[HSE06] V2Ta2C3 (C2/m, no. 12): calculated electronic band gap = 0.00 eV
[PBEsol+DMFT] CrMnAl2 (P4mm), (110) surface, 4.1 Å film: largest lasting magnetic moment of any d shell in the paramagnetic regime = 3.442 μ_B, maximum short-time (τ = 0) d-shell moment = 3.724 μ_B